Q: What does DFT (r2SCAN) give for ordered Sn₀.₅GeSi₁.₅N₄ (Pm, no. 6) (-2.4% biaxial strain parallel to (010))?
A: The energy relative to the unstrained cell is 17.25 meV/atom and the mean in-plane stress, positive in tension is -9.780 GPa.